{"formula": "K2CrHf2S6", "sg": "C2/m", "xc": "r2SCAN meta-GGA", "me* [mₑ]": 2.00}
{"formula": "Tl3Nd2AcTe6", "sg": "C2/m", "xc": "r2SCAN+rVV10", "me* [mₑ]": 0.59}
{"formula": "CsCr5Se8", "sg": "C2/m", "xc": "r2SCAN meta-GGA", "me* [mₑ]": 1.40}
{"formula": "Na2Pb(SeO4)2", "sg": "R-3m", "xc": "r2SCAN meta-GGA", "me* [mₑ]": 0.62}
{"formula": "GaNbO4", "sg": "Pnc2", "xc": "r2SCAN meta-GGA", "me* [mₑ]": 3.60}
{"formula": "schmitterite (uranyl tellurite)", "xc": "r2SCAN+rVV10", "me* [mₑ]": 10.00}
{"formula": "RbBiSeS", "sg": "R3m", "xc": "r2SCAN+rVV10", "me* [mₑ]": 0.24}
{"formula": "RbNaIn2Br4", "sg": "P2/m", "xc": "r2SCAN+rVV10", "me* [mₑ]": 0.67}
{"formula": "Al(SH)S", "sg": "Cmc21", "xc": "r2SCAN+rVV10", "me* [mₑ]": 0.42}
{"formula": "YbNi2F8", "sg": "C2", "xc": "r2SCAN+U", "me* [mₑ]": 39.00}
{"formula": "K3BiSc2Se6", "sg": "C2/m", "xc": "r2SCAN+rVV10", "me* [mₑ]": 1.70}
{"formula": "ScV3O9", "sg": "C2/c", "xc": "r2SCAN meta-GGA", "me* [mₑ]": 2.00}
{"formula": "CaVF5", "sg": "C2/c", "xc": "r2SCAN+U", "me* [mₑ]": 33.00}
{"formula": "BaHgNiF6", "sg": "P-31c", "xc": "r2SCAN+U", "me* [mₑ]": 0.75}
{"formula": "ZnNb4Te8", "sg": "F-43m", "xc": "r2SCAN+rVV10", "me* [mₑ]": 1.80}
{"formula": "C24H22Cl2CoN6O2", "sg": "P-1", "xc": "r2SCAN+rVV10", "me* [mₑ]": 40.00}
{"formula": "PrNd4N5", "sg": "I4", "xc": "r2SCAN meta-GGA", "me* [mₑ]": 0.12}
{"formula": "BaCdIn2Cl6", "sg": "R-3", "xc": "r2SCAN+rVV10", "me* [mₑ]": 0.78}
{"formula": "RbMnSbTe3", "sg": "P21/m", "xc": "r2SCAN+rVV10", "me* [mₑ]": 0.38}
{"formula": "CsNaPuO3", "sg": "P21/m", "xc": "r2SCAN meta-GGA", "me* [mₑ]": 17.00}
{"formula": "AgScPuS4", "sg": "Imma", "xc": "r2SCAN meta-GGA", "me* [mₑ]": 31.00}
{"formula": "TlCdSF", "sg": "R-3m", "xc": "r2SCAN+rVV10", "me* [mₑ]": 0.32}
{"formula": "Al(NO3)(SeO4)·7H2O", "sg": "P-1", "xc": "r2SCAN+rVV10", "me* [mₑ]": 12.00}
{"formula": "CdBe4Te5", "sg": "I-4m2", "xc": "r2SCAN+rVV10", "me* [mₑ]": 0.43}
{"formula": "Li4PdHfO6", "sg": "C2", "xc": "r2SCAN meta-GGA", "me* [mₑ]": 2.50}
{"formula": "C4H12FeN10S4", "sg": "P-1", "xc": "r2SCAN+rVV10", "me* [mₑ]": 1.90}
{"formula": "Fr2ZnGe", "sg": "Cmcm", "xc": "r2SCAN meta-GGA", "me* [mₑ]": 0.16}
{"formula": "CsAg2GaF6", "sg": "R-3", "xc": "r2SCAN meta-GGA", "me* [mₑ]": 0.50}
{"formula": "C11H15ClN4O", "sg": "P-1", "xc": "r2SCAN+rVV10", "me* [mₑ]": 24.00}
{"formula": "NaCoAsCl6", "sg": "P312", "xc": "r2SCAN+U", "me* [mₑ]": 25.00}
{"formula": "BiInBr6", "sg": "C2", "xc": "r2SCAN+rVV10", "me* [mₑ]": 1.30}
{"formula": "Sr2YNbO6", "sg": "Pn-3", "xc": "r2SCAN meta-GGA", "me* [mₑ]": 0.91}